crystal; system; functional; remark; ΔE, separated reactants → adsorbed products [eV]
bare Mo(110) surface; "reaction MoO2Cl2 → MoO2Cl* + Cl* at a full inhibitor layer of bis(dimethylamino)dimethylsilane (bound by SiMe2(NMe2)2 → SiC6H17N2* + ½ H2; 2.0 per nm²), less one molecule per cell,, 1.54 nm² of surface per supercell"; r2SCAN+rVV10; not checked against measurements; -5.49